Si5C3 (P3m1), neutral Li interstitial defect, 32-site supercell
functional: DFT-PBEsol
near-Fermi-level density of states (DOS, window half-width ≈ 0.4 eV): 0.174 states/eV per atom

Sc2As (001) (P4/nmm), film 14.8 angstroms in thickness
functional: DFT-PBEsol
near-Fermi-level density of states (DOS, window half-width ≈ 0.2 eV): 0.926 states/eV per atom